Calculated properties

the reaction H2* → 2 H* on Mo(110) precovered with 1.1 PhEt per nm² (1.75 nm² cell, PhEt: ethylbenzene) was studied in harmonic transition-state theory on optB88-vdW//rev-vdW-DF2 (remark: the same calculation in rev-vdW-DF2 missed its lab check on clean surfaces' barriers), where its log10 kb (s⁻¹ per site, unit coverages) at 300 °C equals 4.8 and its log10(reaction probability per collision from the gas) at 300 °C, site blocking by the layer ignored equals 0.0.